{"formula": "melt-quenched amorphous InGaZnO4 (quench rate 270 K/ps)", "case": "random O atom, pristine", "xc": "r²SCAN with half a core hole", "remark": "such values missed their lab check; a learned potential made the glass", "site-averaged O K-edge NEXAFS centroid for the 5 atoms with a first coordination shell of 3 In and 1 Zn (528–548 eV window, 1 eV broadening, calibrated to the experimental peak position of ZnO) [eV]": 538.36, "site-averaged O K-edge NEXAFS centroid for the 5 atoms with a first coordination shell of 1 In and 2 Ga (528–548 eV window, 1 eV broadening, calibrated to the experimental peak position of ZnO) [eV]": 538.94, "E_centroid (O K-edge XAS, 528–548 eV, 1 eV broadening, calibrated to expt. ZnO peak, avg. of the 6 sites bonded to 1 In + 1 Ga + 1 Zn) [eV]": 538.82, "E_centroid (O K-edge XAS, 528–548 eV, 1 eV broadening, calibrated to expt. ZnO peak, avg. of the 7 sites bonded to 1 In + 1 Ga + 2 Zn) [eV]": 538.87, "site-averaged O K-edge NEXAFS centroid for the 5 atoms with a first coordination shell of 1 In and 3 Zn (528–548 eV window, 1 eV broadening, calibrated to the experimental peak position of ZnO) [eV]": 538.77}